DFT results

According to r2SCAN+U, monoclinic trititanium pentoxide (Ti3O5) (P2/c) has a shear modulus μ of 79.3 GPa, a Young modulus of 209 GPa, a Poisson's ratio (μ) of 0.32, a ρ of 4.25 g cm⁻³, a bulk modulus of elasticity of 193 GPa and a universal anisotropy factor A_U of 0.13. In experiments on Ti3O5 (monoclinic, C2/m), the density is 4.24 g/cm³ (theoretical density).